Simulation summary

vdW-DF-cx gives tetragonal Ta4Zn5 [I4/mmm] an electronic density of states near the Fermi level (within about 0.4 eV) of 0.497 states/eV per atom.

DFT (LDA) predicts that tetragonal N5Ti4Zr [I4/m] has an electronic density of states near the Fermi level (within about 0.4 eV) of 0.416 states/eV per atom.

DFT-PBEsol predicts that monoclinic N6Nb5Ta [Cm] has an electronic density of states near the Fermi level (within about 0.4 eV) of 0.209 states/eV per atom.

DFT-PBEsol gives ZrCuSiAs [P4/nmm] an electronic density of states near the Fermi level (within about 0.4 eV) of 0.207 states/eV per atom.

DFT-r2SCAN predicts that tetragonal Ba2Cu3O6Y [P4/mmm] (remark: doubtful) has an electronic density of states near the Fermi level (within about 0.4 eV) of 0.235 states/eV per atom.

DFT (LDA) predicts that monoclinic Ir2NiPtSi4 [Pm] has an electronic density of states near the Fermi level (within about 0.4 eV) of 0.254 states/eV per atom.

DFT-PBE gives a magnesium substitutional on zinc (Mg_{Zn}) in rhombohedral CuZn [R-3m] (1 in 16) an electronic density of states near the Fermi level (within about 0.4 eV) of 0.271 states/eV per atom.

DFT (LDA) gives cubic O6RbW2 [Fd-3m] an electronic density of states near the Fermi level (within about 0.4 eV) of 0.503 states/eV per atom.

DFT-PBE predicts that tetragonal HfN2Zr [P4/nmm] has an electronic density of states near the Fermi level (within about 0.4 eV) of 0.306 states/eV per atom.

DFT-PBE predicts that neutral interstitial carbon (C_{i}) in hexagonal S3TeTi4 [P-6m2] (32-atom cell) has an electronic density of states near the Fermi level (within about 0.4 eV) of 0.752 states/eV per atom.

DFT-r2SCAN gives a neutral B vacancy (next to 4 N) in B3N2P [P3m1] (24-atom cell) (remark: doubtful) an electronic density of states near the Fermi level (within about 0.4 eV) of 0.107 states/eV per atom.

DFT-PBE predicts that a neutral O vacancy (10-fold site) in NbZrO4 [P-4m2] (24-atom cell) (remark: doubtful) has an electronic density of states near the Fermi level (within about 0.4 eV) of 0.423 states/eV per atom.

PBE+D3(BJ) predicts that orthorhombic S8VW3 [Pmm2] has an electronic density of states near the Fermi level (within about 0.4 eV) of 0.235 states/eV per atom.

DFT (LDA) gives CNb2P MAX phase an electronic density of states near the Fermi level (within about 0.4 eV) of 0.347 states/eV per atom.

PBE+D3(BJ) gives WVS4 [C2/m] an electronic density of states near the Fermi level (within about 0.4 eV) of 0.445 states/eV per atom.

DFT-PBEsol predicts that a phosphorus substitutional on sulfur (P_{S}) in monoclinic Pt2SSe2Te [Cm] (1 in 6) has an electronic density of states near the Fermi level (within about 0.4 eV) of 0.272 states/eV per atom.